Computed values

Compound, Space group, System, Functional, Remark, Formation enthalpy [eV/atom]
YCu3P2, P-3m1, -, HSE06, doubtful: it includes the strain energy of another functional's geometry, -0.70
ordered Cu2GeTe0.5S0.5Se2, Cm, 1 + 1 superlattice, PET-OMat-S (machine-learned potential), -, -0.21
ordered CsAuTe0.5Se0.5, Amm2, 1 + 1 superlattice, HSE06, -, -0.83
PbSnPt10, Pmma, 2 + 2 superlattice, HSE06, doubtful: it includes the strain energy of another functional's geometry, -0.23